Calculations on dissolved Hf in Cu (copper) (#225) with RPBE on r2SCAN geometries (remark: the same calculation in r2SCAN missed its lab check on differences between solutes) yield an equilibrium activation energy of diffusion by vacancies, from its most stable site of 1.39 eV.